Calculated properties

## AgHg2PBr2 (I-42d)
HSE06 results
computed least direct gap: 1.87 eV

## LaFeN₂ (#152)
r²SCAN results
computed least direct gap: 1.50 eV

## Sr(HF)2(HF2)F (P1), gap: G0W0, wavelength: 150, thickness: 500
r2SCAN with independent particles and G0W0's gap, where absorption reaches 1 per μm results
photon energy at which absorption reaches 1 per μm: 12.63 eV

## HoZrSb (I4/mmm)
r2SCAN+rVV10 results
highest plasma frequency of any direction: 3.59 eV
difference between the highest and the lowest plasma frequency: 0.89 eV